Simulation summary

At the DFT (PBEsol) level, CsKPdH2 (space group I4mm, #107) shows an electron band mass of 0.36 m_e.
At the AM05 level, Na2InScSeS3 (space group Pm, #6) shows an electron band mass of 0.40 m_e.
According to r2SCAN meta-GGA, Zr2Ru3Sn (space group P-3m1, #164) (remark: doubtful: the gap is so narrow that the bands may be inverted) has an electron band mass of 0.26 m_e.
According to DFT (PBEsol), Mg5CdS2Se4 (space group P1, #1) has an electron band mass of 0.19 m_e.
According to optB86b-vdW, Ca4SbCl5 (space group Immm, #71) (remark: doubtful) has an electron band mass of 0.44 m_e.
At the DFT-LDA level, Al4N3P (space group Cm, #8) shows an electron band mass of 0.28 m_e.
According to DFT (PBEsol), LaAlCO (space group R-3m, #166) has an electron band mass of 0.33 m_e.
At the HSE06 hybrid DFT level, SnGe3Si6 (space group Imm2) shows an electron band mass of 0.27 m_e.
According to rVV10, GeSeSO8 (space group Cm, #8) has an electron band mass of 0.65 m_e.
According to DFT (PBEsol), BaPb2O3 (space group Imma, #74) (remark: doubtful) has an electron band mass of 0.65 m_e.
According to r2SCAN meta-GGA, Y2AlGaO4S2 (space group I4mm, #107) has an electron band mass of 0.33 m_e.
At the r2SCAN meta-GGA level, LuAlTa2O8 (space group Cmmm, #65) (remark: doubtful) shows an electron band mass of 1.35 m_e.
At the rev-vdW-DF2 level, CsRbKIrBr6 (space group F-43m, #216) shows an electron band mass of 0.59 m_e.
At the DFT (PBEsol) level, Sc2InAlN4 (space group Cmmm, #65) (remark: doubtful) shows an electron band mass of 0.28 m_e.
At the r2SCAN meta-GGA level, BeZn4SeTe4 (space group Imm2, #44) shows an electron band mass of 0.16 m_e.
According to r2SCAN meta-GGA, Al8P5Sb3 (space group Pm) has an electron band mass of 0.32 m_e.
At the HSEsol level, K2PdS2 (space group Cmc21) shows an electron band mass of 0.70 m_e.
According to TASK, TlZnF3 (space group Pm-3m, #221) has an electron band mass of 0.56 m_e.
At the HSE06 hybrid DFT level, AgCuBi2S2Te2 (space group C2, #5) shows an electron band mass of 0.46 m_e.
At the DFT (PBEsol) level, Mg2ZnCd3Se4Te2 (space group P1, #1) shows an electron band mass of 0.11 m_e.
According to r2SCAN meta-GGA, NaLiCuPS4 (space group I-4, #82) has an electron band mass of 1.40 m_e.
According to TASK, CsRbSn2F6 (space group Amm2, #38) (remark: doubtful) has an electron band mass of 0.75 m_e.
At the DFT-LDA level, LiHfIrSi (space group F-43m) shows an electron band mass of 0.47 m_e.
According to r2SCAN+D3(BJ)-ATM, Nb2O2IBr3 (space group P1, #1) (remark: doubtful) has an electron band mass of 0.92 m_e.
According to r2SCAN meta-GGA, MnPtH6 (space group R-3, #148) has an electron band mass of 0.77 m_e.
According to HSE06 hybrid DFT, KLi2As (space group R-3m, #166) has an electron band mass of 0.23 m_e.
At the vdW-DF-cx level, KCu2BiCl6 (space group R-3, #148) shows an electron band mass of 0.88 m_e.
At the r2SCAN meta-GGA level, NaPt2Se3 (space group R-3m, #166) shows an electron band mass of 0.31 m_e.
At the DFT (PBEsol) level, Ti4Ni4In2SbAs (space group I-4) (remark: doubtful) shows an electron band mass of 0.63 m_e.
At the r2SCAN+D4 level, Ga6AlN7 (space group R3m) shows an electron band mass of 0.19 m_e.
According to DFT (PBEsol), Rb2NaKH4 (space group Cmmm, #65) (remark: doubtful) has an electron band mass of 0.49 m_e.
At the r2SCAN meta-GGA level, K3NaTe2 (space group P-4m2, #115) shows an electron band mass of 0.30 m_e.